Calculated properties

Calculations on the reaction O-WF5* + Me2NNH2 → O-WF4(NHNMe2)* + HF (co-reactant's ligand exchange; following O-H* + WF6 → O-WF5* + HF; the grafted W is bonded to one O of the surface) on α-cristobalite SiO2(101) with a single-silanol density of 4.9 nm⁻² (in-plane supercell area of 1.63 nm²) with RPBE//r2SCAN+rVV10 (remark: not checked against measurements) yield an initial-state adsorption energy ΔE_ads (negative if energetically favourable) of -0.49 eV, a reaction energy after byproduct desorption, relative to the separated reactants of 0.46 eV, an energy of the adsorbed products relative to the separated reactants, prior to desorption of 0.29 eV and a desorption energy of the gas-phase product of 0.16 eV.